HSEsol run on rutile-type nickel(II) fluoride finished: calculated smallest direct gap = 5.713 eV, largest spin moment on one atom = 1.776 μB; vs observed: band gap = 9.0 eV, ordered moment = 2 μB (rutile, for Ni)
DFT-HSE06 run on CoAg7 in Fm-3m (remark: not the ground state) finished: density of states within about 0.2 eV of the Fermi level = 0.264 states/eV per atom, spin polarisation near the Fermi level = 0.39 %, shear modulus (Hill average) = 37.35 GPa, Young's modulus (Hill average) = 98.65 GPa, elastic constant C11 = 119.7 GPa, elastic constant C12 = 77.74 GPa